KLiUTe₃ (Cmcm) | HSE06 hybrid DFT | calculated band gap: 1.73 eV
CeCrBO₅ (C2/c) | r2SCAN+U | site moments (Ce): 0.18 μB | site moments (Cr): 2.25 μB
BaSrCa14 (Amm2) | r2SCAN meta-GGA | energy of formation: 0.01 eV/atom
RhZr₂Te₄ (C2/m) | r2SCAN+rVV10 | unscreened plasma energy of free electrons: 2.75 eV | least unscreened plasma energy over polarisations: 2.29 eV | lowest plasmon: 18.18 eV | sunlight absorbed by an opaque piece: 51 % | daylight through a 10 nm film: 38 % | width of hyperbolic range: 0.00 eV